r2SCAN+rVV10 predicts that a single Ni adatom on graphene under 3% of biaxial tension has a distance to the nearest C atom (at its lowest site) of 2.09 Å, a height above the clean surface's outermost atom (at its lowest site) of 1.45 Å, a Bader charge (at its lowest site) of 0.51 e and a magnitude of its Hirshfeld spin moment (at its lowest site) of 0.00 μB.